Crystal  System  Method  Remark  Result
low-density a-InGaZnO₄ (ρ = 4.75 g/cm³)  Zn atom (bonded to 4 O at 1.94 to 2.01 Å), no defects, quench #7  r2SCAN with semicore states  such values missed their lab check; a learned potential made the glass; the sign means little, as η is near 1  C_Q(⁶⁷Zn) -14.0 MHz
(0001) face of α-quartz (SiO₂) carrying 9.7 geminal silanol groups per square nanometre  ordered monolayer of the aminosilane C16H21NSi (O-H* + R-SiMe2(NMe2) → O-SiMe2R* + HNMe2, R = biphenyl-4-yl), Γ = 1.95 molecules nm⁻², 2/cell  rev-vdW-DF2  this kind of calculation missed its lab check  film thickness from the topmost atom of the uncoated substrate to the topmost atom of the monolayer, ignoring hydrogen 6.3 Å